Simulation summary

[MACE-MPA-0 (machine-learned potential)] CaZrIr₂ (P4/mmm): minimum optical phonon frequency ω_min at the Γ point (imaginary modes negative) = 76.57 cm-1
[vdW-DF-C09] NbSiP (P4/nmm), +4.5% shear strain between [001] and [110]: minimum optical phonon frequency ω_min at the Γ point (imaginary modes negative) = 131.4 cm-1
[DFT-PBEsol] Na2HfO3 (C2/c): minimum optical phonon frequency ω_min at the Γ point (imaginary modes negative) = 94.28 cm-1, average high-frequency dielectric constant = 2.995, static refractive index n(0) averaged over directions = 1.731
[DFT-PBEsol] Ga2SeTe2 (Cc), -1.5% biaxial strain in the (010) plane, other dimensions held: minimum optical phonon frequency ω_min at the Γ point (imaginary modes negative) = 35.64 cm-1
[rVV10] Sc₄Te₃ (R3̄m), on the lattice of Sc4Se3: minimum optical phonon frequency ω_min at the Γ point (imaginary modes negative) = 79.94 cm-1
[DFT (r2SCAN)] AlB2-type ZrB2 (P6/mmm), -1% biaxial strain in the (10-10) plane: minimum optical phonon frequency ω_min at the Γ point (imaginary modes negative) = 460.8 cm-1
[AM05] Zr₂CuAl (I4/mmm): minimum optical phonon frequency ω_min at the Γ point (imaginary modes negative) = 118.2 cm-1
[rVV10] ruthenium diselenide (C2/m), +1.2% shear strain between [001] and [010]: minimum optical phonon frequency ω_min at the Γ point (imaginary modes negative) = 97.36 cm-1
[DFT-PBEsol] PdSn₂ (Fm3̄m): minimum optical phonon frequency ω_min at the Γ point (imaginary modes negative) = 130.2 cm-1, electron-phonon coupling constant λ = 0.422, electron mean free path at 300 K = 10.72 nm
[DFT-PBEsol] NaAg3SiSe4 (P-43m): minimum optical phonon frequency ω_min at the Γ point (imaginary modes negative) = -29.55 cm-1, refractive index difference ne − no = 0.000
[SevenNet-0 (machine-learned potential)] BeHgCdS₃ (Imm2): minimum optical phonon frequency ω_min at the Γ point (imaginary modes negative) = 32.41 cm-1
[DFT (LDA)] KCuCl₂ (R3̄m): minimum optical phonon frequency ω_min at the Γ point (imaginary modes negative) = 93.63 cm-1, average high-frequency dielectric constant = 2.488, static refractive index n(0) averaged over directions = 1.577, refractive index difference ne − no = 0.162